Computed values

Q: What does HSE06 (partly with r2SCAN force constants) + T-matrix and Boltzmann transport give for Hf_Si in Si (neutral, Hf relaxed off the site, 1e20 defects/cm³) (remark: the same calculation in r2SCAN missed its lab check; from a small supercell, whose images affect the defect strongly)?
A: The average rate of phonon scattering by defects at 1 THz from bond-stiffness changes alone is 0.32 ns⁻¹, the average rate of phonon scattering by defects at 1.5 THz from bond-stiffness changes alone is 1.9 ns⁻¹, the average rate of phonon scattering by defects at 2 THz from bond-stiffness changes alone is 8.7 ns⁻¹, the average rate of phonon scattering by defects at 3 THz from bond-stiffness changes alone is 140 ns⁻¹, the average rate of phonon scattering by defects at 4 THz from bond-stiffness changes alone is 180 ns⁻¹ and the average rate of phonon scattering by defects at 6 THz from bond-stiffness changes alone is 120 ns⁻¹.

Q: What does HSE06 (partly with r2SCAN force constants) + T-matrix and Boltzmann transport give for Fe_Zn in ZnInGaO4 (No. 160) (ordered model, charge +1, 5 unpaired electrons, no free-carrier scattering, 1e20 defects/cm³) (remark: the same calculation in r2SCAN missed its lab check on dopants that give free carriers; the defect's scattering is probably a little low; leaves out scattering by the defect's spin or reorientation; the real, disordered material conducts heat much less well)?
A: The average rate of phonon scattering by defects at 0.5 THz from bond-stiffness changes alone is 0.0030 ns⁻¹, the average rate of phonon scattering by defects at 1 THz from bond-stiffness changes alone is 0.045 ns⁻¹, the average rate of phonon scattering by defects at 1.5 THz from bond-stiffness changes alone is 0.27 ns⁻¹, the average rate of phonon scattering by defects at 2 THz from bond-stiffness changes alone is 1.3 ns⁻¹, the average rate of phonon scattering by defects at 3 THz from bond-stiffness changes alone is 15 ns⁻¹ and the average rate of phonon scattering by defects at 4 THz from bond-stiffness changes alone is 12 ns⁻¹.

Task: estimate the PBEsol (partly with r2SCAN force constants) + T-matrix and Boltzmann transport result for Li_i in MgO (charge +1, no free-carrier scattering, 1e20 defects/cm³) (remark: the same calculation in r2SCAN missed its lab check on dopants that give free carriers; the defect's scattering is probably a little low).
Answer: average rate of phonon scattering by defects at 2 THz from bond-stiffness changes alone 3.8 ns⁻¹, average rate of phonon scattering by defects at 3 THz from bond-stiffness changes alone 22 ns⁻¹, average rate of phonon scattering by defects at 4 THz from bond-stiffness changes alone 66 ns⁻¹, average rate of phonon scattering by defects at 6 THz from bond-stiffness changes alone 120 ns⁻¹, average rate of phonon scattering by defects at 8 THz from bond-stiffness changes alone 130 ns⁻¹ and average rate of phonon scattering by defects at 12 THz from bond-stiffness changes alone 190 ns⁻¹

Task: estimate the PBEsol (partly with r2SCAN force constants) + T-matrix and Boltzmann transport result for F_i in diamond (C) (charge +1, no free-carrier scattering, 1e20 defects/cm³) (remark: the same calculation in r2SCAN missed its lab check on dopants that give free carriers; from a small supercell, whose images affect the defect strongly; rough, as an atom is too loosely held to be harmonic).
Answer: average rate of phonon scattering by defects at 4 THz from bond-stiffness changes alone 0.29 ns⁻¹, average rate of phonon scattering by defects at 6 THz from bond-stiffness changes alone 14 ns⁻¹, average rate of phonon scattering by defects at 8 THz from bond-stiffness changes alone 62 ns⁻¹, average rate of phonon scattering by defects at 12 THz from bond-stiffness changes alone 23 ns⁻¹, average rate of phonon scattering by defects at 16 THz from bond-stiffness changes alone 80 ns⁻¹ and average rate of phonon scattering by defects at 24 THz from bond-stiffness changes alone 88 ns⁻¹